Calculated properties

[DFT (r2SCAN)] Sr2PtAlO6 in R-3m: electrons per atom (filled shells, Pt 5d) = 7.4, band centre from the Fermi level (filled shells, Pt 5d) = -4.77 eV, electrons per atom (filled shells, Al 3p) = 0.6, band centre from the Fermi level (filled shells, Al 3p) = -4.67 eV, electrons per atom (filled shells, O 2p) = 5.1, band centre from the Fermi level (filled shells, O 2p) = -3.02 eV